Computed values

| crystal | symmetry | functional | mean distance from the S site to its 3 nearest neighbours [Å] |
|---|---|---|---|
| Ni<sub>2</sub>VS<sub>6</sub> | C2/m | r2SCAN+rVV10 | 2.290 |